Computed values

When the single Shockley stacking fault (3,1) on (0001) in SiC (P63mc) (4H polytype, Zhdanov numbers counted towards the Si face, under 2% compressive biaxial strain in the plane) is calculated with PBEsol on r2SCAN geometries (remark: not checked against measurements), the fault energy is 18.7 mJ/m².